[r2SCAN] RbBOF2 (Pnma, #62): density ρ = 3.40 g/cc, cohesive energy per atom = 5.27 eV/atom
[r2SCAN] Mg2ZnNi3O6 (Pmmm): density ρ = 5.81 g/cc, energy relative to competing phases = 18 meV per atom, cohesive energy per atom = 4.83 eV/atom
[r2SCAN] NbLi3Se4 (P-43m, #215): density ρ = 2.90 g/cc, energy relative to competing phases = 20 meV per atom, cohesive energy per atom = 3.83 eV/atom
[r²SCAN+rVV10] palladium(II) chloride (Cmcm, #63): density ρ = 4.28 g/cc, cohesive energy per atom = 3.03 eV/atom; vs observed: PdCl2 (phase not stated): density = 4 g/cm³ (291 K), cohesive energy = 2.83 eV per atom (heats of formation)
[r2SCAN] PbBiCuFe2Se6 (Cm): density ρ = 6.46 g/cc, energy relative to competing phases = 37 meV per atom, cohesive energy per atom = 3.44 eV/atom
[r2SCAN] Pr2Fe2O3Se2 (I4/mmm): density ρ = 6.48 g/cc, energy relative to competing phases = 40 meV per atom
[PBE] potassium bromate (R3m, #160): density ρ = 2.96 g/cc, energy relative to competing phases = 87 meV per atom, cohesive energy per atom = 2.95 eV/atom; vs observed: density = 3270 kg/m³ (291 K)
[r2SCAN] Mo3Cu2K8O16 (P1, #1): density ρ = 2.98 g/cc, energy relative to competing phases = 49 meV per atom, cohesive energy per atom = 4.58 eV/atom
[r2SCAN] Ruddlesden-Popper Fe2Sr3O6: density ρ = 5.18 g/cc, energy relative to competing phases = -25 meV per atom, cohesive energy per atom = 5.41 eV/atom
[r²SCAN+rVV10] CuCs2SbCl6 (Fm-3m, #225): density ρ = 4.02 g/cc, energy relative to competing phases = 17 meV per atom, cohesive energy per atom = 3.20 eV/atom
[r2SCAN] Ni2LaSi2 (I4/mmm, #139): density ρ = 6.37 g/cc, energy relative to competing phases = -18 meV per atom, cohesive energy per atom = 5.29 eV/atom, D(E_F) = 0.71 per eV per atom
[PBE] AlOs2Gd2 (Cmmm, #65): density ρ = 10.43 g/cc, energy relative to competing phases = 135 meV per atom, cohesive energy per atom = 5.73 eV/atom, D(E_F) = 0.95 per eV per atom
[PBE] CrGaSe3 (C2/m, #12): density ρ = 5.34 g/cc, energy relative to competing phases = 83 meV per atom, cohesive energy per atom = 3.42 eV/atom
[r2SCAN] V2KP2 (I4/mmm, #139): density ρ = 3.22 g/cc, cohesive energy per atom = 4.09 eV/atom, D(E_F) = 0.351 per eV per atom
[r2SCAN] AuYbGe (P63/mmc, #194): density ρ = 11.61 g/cc, energy relative to competing phases = 44 meV per atom, cohesive energy per atom = 3.90 eV/atom, D(E_F) = 0.89 per eV per atom
[PBE] Al2Au3La (P6/mmm, #191): density ρ = 10.59 g/cc, cohesive energy per atom = 3.98 eV/atom, D(E_F) = 0.50 per eV per atom